Computed values

At the WC level, triclinic BiIn3Sb4O12 (P1) shows a calculated energy gap of 2.15 eV.
According to DFT (LDA), cubic Al4Cr (Im-3m) has an incompressibility of 97 GPa.
According to PET-MAD-S 1.6 (machine-learned potential), tetragonal SnZnCdSe4 (I-4) (-1% (001) biaxial strain) has a strain energy per atom of 0.796 meV per atom and a mean in-plane stress σ_∥ (positive = tensile) of -0.472 GPa.
According to DFT (LDA), tetragonal AlCuPt2Co2 (P4mm) (remark: doubtful: it includes the strain energy of another functional's geometry) has an E_f of -0.17 eV per atom.